Calculations on VMnRuGe (F-43m) with r2SCAN yield a shortest Mn–Ge bond length of 2.53 Å, a shortest V–Mn bond length of 2.53 Å and a shortest V–Ru bond length of 2.53 Å. Calculations on CaY2Ag (P4mm) with r2SCAN yield a 3d-projected local density of states at the Fermi level per eV per calcium atom of 0.39, a 4d-projected local density of states at the Fermi level per eV per yttrium atom of 0.51 and a 4d-projected local density of states at the Fermi level per eV per silver atom of 0.029. Calculations on TeSe2 (C2/m) with r2SCAN+rVV10 yield a smallest selenium–selenium separation d_min of 2.37 Å and a shortest Te–Se bond length of 2.82 Å. Calculations on BeTe (P-3m1) with r2SCAN+rVV10 yield an energy spacing of the two uppermost valence bands of 0.00 eV.